First-principles data

| compound | case | theory | remark | result |
|---|---|---|---|---|
| amorphous phase of In-Ga-Zn-O with 2:1:1 cation stoichiometry | H atom (neighbours In at 1.81 Å (which has 5 O), In at 2.11 Å (4 O); nearest O at 2.63 and 2.69 Å) at an O vacancy holding one H (charge 0; as H on metal; the missing O was bonded to 3 In and 1 Ga; nearest metals In at 1.8 Å, In at 2.4 Å, Ga at 2.5 Å, In at 3.5 Å and In at 3.6 Å) | HSE06 on r²SCAN geometries | a learned potential made the glass; this form is never the stable one in HSE06 | s-orbital spin population in the atom's PAW sphere 0.003 electrons |
| melt-quenched amorphous InGaZnO$_{4}$ (quench rate 3 K/ps) | O atom (neighbours Ga at 2.03 Å (which has 4 O), In at 2.15 Å (6 O), In at 2.29 Å (5 O), In at 2.37 Å (6 O); 2.38 Å from the defect) at an O vacancy (charge +1; the missing O was bonded to 1 In, 1 Ga and 1 Zn; nearest metals Ga at 1.6 Å, Zn at 1.8 Å, In at 2.0 Å, Zn at 3.4 Å and In at 3.4 Å) | LAK on r²SCAN geometries | a learned potential made the glass; this form is never the stable one in HSE06 | s-orbital spin population in the atom's PAW sphere 0.014 electrons; p-orbital spin population in the atom's PAW sphere 0.104 electrons |
| a-GaZnO (Ga:Zn = 5:1) | O atom (neighbours Ga at 1.87 Å (which has 4 O), Ga at 1.94 Å (4 O), Zn at 2.06 Å (4 O), Ga at 2.26 Å (5 O); 2.4 Å from the defect) at an O vacancy (charge +1; the missing O was bonded to 3 Ga; nearest metals Ga at 1.9 Å, Ga at 2.1 Å, Ga at 2.4 Å, Ga at 2.4 Å and Ga at 3.2 Å) | LAK on r²SCAN geometries | a learned potential made the glass; this form is never the stable one in HSE06 | s-orbital spin population in the atom's PAW sphere 0.006 electrons; p-orbital spin population in the atom's PAW sphere 0.075 electrons |
| a-GaZnO (Ga:Zn = 1:5) | Zn atom (neighbours O at 1.93, 1.99 and 2.01 Å; nearest metal Zn at 2.81 Å; 2.44 Å from the defect) at an O vacancy holding one H (charge 0; as H on metal; the missing O was bonded to 5 Zn; nearest metals Zn at 2.0 Å, Zn at 2.2 Å, Zn at 2.2 Å, Zn at 2.4 Å and Zn at 2.4 Å) | DFT-r2SCAN | a learned potential made the glass; it may ionize in a larger cell; this form is never the stable one in HSE06 | s-orbital spin population in the atom's PAW sphere 0.049 electrons; p-orbital spin population in the atom's PAW sphere 0.040 electrons; d spin density integrated over the atom's PAW sphere 0.014 electrons |
| amorphous phase of In-Ga-Zn-O with 2:1:3 cation stoichiometry | Zn atom (neighbours O at 1.89, 1.95 and 1.99 Å; nearest metal In at 2.80 Å; 1.53 Å from the defect) at an O vacancy (charge +1; the missing O was bonded to 1 In and 2 Zn; nearest metals Zn at 1.5 Å, In at 2.0 Å, Zn at 2.6 Å, Zn at 3.3 Å and Zn at 3.4 Å) | DFT-r2SCAN | a learned potential made the glass; it may ionize in a larger cell; this form is never the stable one in HSE06 | s-orbital spin population in the atom's PAW sphere 0.015 electrons; p-orbital spin population in the atom's PAW sphere 0.022 electrons; d spin density integrated over the atom's PAW sphere 0.017 electrons |
| a-InZnO (In:Zn = 2:1) | In atom (neighbours O at 2.06, 2.07, 2.10, 2.10 and 2.33 Å; H at 2.29 Å; nearest metal Zn at 3.19 Å; 2.17 Å from the defect) at an O vacancy holding two H (charge +1; as two H on metals; the missing O was bonded to 3 In and 1 Zn; nearest metals In at 2.2 Å, In at 2.2 Å, In at 2.5 Å, Zn at 2.6 Å and In at 3.3 Å) | DFT-r2SCAN | a learned potential made the glass; the structure isn't a minimum in HSE06; this form is never the stable one in HSE06 | s-orbital spin population in the atom's PAW sphere -0.003 electrons; p-orbital spin population in the atom's PAW sphere -0.002 electrons; d spin density integrated over the atom's PAW sphere 0.007 electrons |
| amorphous phase of In-Ga-Zn-O with 1:2:1 cation stoichiometry | In atom (neighbours O at 2.08, 2.10, 2.15, 2.16 and 2.18 Å; nearest metal In at 3.04 Å; 2.23 Å from the defect) at an O vacancy (charge +1; the missing O was bonded to 2 In, 1 Ga and 1 Zn; nearest metals Zn at 2.1 Å, In at 2.2 Å, In at 2.3 Å, Ga at 2.5 Å and In at 3.3 Å) | DFT-r2SCAN | a learned potential made the glass; this form is never the stable one in HSE06 | s-orbital spin population in the atom's PAW sphere 0.009 electrons; p-orbital spin population in the atom's PAW sphere 0.006 electrons; d spin density integrated over the atom's PAW sphere 0.004 electrons |
| amorphous Ga-Zn oxide (Ga:Zn = 1:1) | Ga atom (neighbours O at 1.79, 1.84 and 1.89 Å; H at 1.70 Å; nearest metal Zn at 2.90 Å; 1.7 Å from the defect) at an O vacancy holding one H (charge 0; as H on metal; the missing O was bonded to 2 Ga and 2 Zn; nearest metals Zn at 1.9 Å, Ga at 2.1 Å, Ga at 2.1 Å, Zn at 2.3 Å and Zn at 3.2 Å) | LAK on r²SCAN geometries | a learned potential made the glass; this form is never the stable one in HSE06 | s-orbital spin population in the atom's PAW sphere 0.002 electrons; p-orbital spin population in the atom's PAW sphere 0.004 electrons; d spin density integrated over the atom's PAW sphere 0.001 electrons |